First-principles data

LiScAuIn (F-43m)
functional: GGA-PBEsol
remark: doubtful
static permittivity: 25

Ba3HfSnPbO9 (P3m1)
functional: r²SCAN
static permittivity: 26

AgZn<sub>2</sub>AlS<sub>2</sub>O<sub>2</sub> (Fmm2)
functional: r²SCAN
remark: doubtful
static permittivity: 10

CdMg3S2Te2 (Pm), +1.5% biaxial strain in the (001) plane, other dimensions held
functional: r²SCAN
static permittivity: 8